Calculated properties

crystal	system	theory	remark	Bader effective charge of germanium in the ground state [e]	final-state Bader charge of Ge, including the core-hole charge [e]	peak-to-peak variation of the initial-state germanium 3d5/2 shift among like atoms [eV]
clean Ge(100)-p(2×2) with buckled dimers	surface Ge atom (bonded to 3 Ge, and to Br of the adsorbate; 0.5 Å below the adsorbate-free surface's top heavy atom; one of 2 alike) beside reacted Br2 (split into 2 × Br (on Ge)), at a coverage of 0.78/nm²	r2SCAN on r2SCAN+rVV10 geometries	other products may be lower	0.36	0.07	0.18